Simulation summary

## NbS2–Bi2Se3 monolayer interface
r2SCAN+rVV10 results
W_ad (unrelaxed): 0.276 J m⁻²
interlayer distance: 3.20 Å
WF of the contact: 6.29 eV
change in vacuum level upon adsorption of the 2D material: -0.371 eV

## cubic Cu(110)/cubic CuI(110) interface
r2SCAN+rVV10 results
shortest nearest-neighbor distance across the interface: 2.48 Å
potential step due to the interface dipole: 0.228 eV

## P-3m1 La2O3(0001) on R-3m GaGeTe(0001)
r2SCAN+rVV10 results
W_sep: 0.398 J m⁻²
shortest nearest-neighbor distance across the interface: 3.57 Å
potential step due to the interface dipole: 0.147 eV

## cubic CaSe(100)/orthorhombic Sc2Te3(001) junction
r2SCAN+rVV10 with HSE06 band edges results
valence band offset (CaSe relative to Sc2Te3): -1.44 eV
conduction band offset (CaSe relative to Sc2Te3): 1.08 eV

## Os/Si(100) interface
r2SCAN with HSE06 band edges results
electron injection barrier: 0.581 eV
hole injection barrier: 0.538 eV
experiment: Os on Si: Schottky barrier for electrons = 0.7 eV (300 K, n-type, highest reported value)

## CdZn4Si2O10 [#20]
r2SCAN meta-GGA results
D_calc: 4.47 g/cm³
energy relative to competing phases: 124 meV per atom
cohesive energy per atom: 4.52 eV per atom

## cubic SrS(100)/orthorhombic MgTe2O5(010) junction
r2SCAN+rVV10 with HSE06 band edges results
valence band offset (SrS relative to MgTe2O5): 0.378 eV
conduction band offset (SrS relative to MgTe2O5): 0.523 eV

## c-BN
r2SCAN+rVV10 results
D_calc: 3.51 g/cm³
energy relative to competing phases: 35 meV per atom
cohesive energy per atom: 6.90 eV per atom
experiment: density = 3.49 g/cm³ (cubic, polycrystal, compact pressed at 2440 C, no residual graphitic BN, water immersion), cohesive energy = 6.7 eV per atom (zincblende)

## hexagonal AlN(10-10)/orthorhombic CaSc2O4(101) interface
r2SCAN+rVV10 results
W_sep: 2.00 J m⁻²
shortest nearest-neighbor distance across the interface: 1.82 Å
potential step due to the interface dipole: 1.34 eV

## tetragonal MgF2(100)/cubic PbS(100) junction, fit 2
r2SCAN+rVV10 with HSE06 band edges results
valence band offset (MgF2 relative to PbS): -6.83 eV
conduction band offset (MgF2 relative to PbS): 2.36 eV

## ScRbSiO4 [#82]
r2SCAN meta-GGA results
net magnetization: 0.00 Bohr magnetons per atom

## Fm-3m Li2O(111) on Pnma LaBO3(011)
r2SCAN+rVV10 results
W_sep: 1.30 J m⁻²
shortest nearest-neighbor distance across the interface: 1.81 Å
potential step due to the interface dipole: -0.0637 eV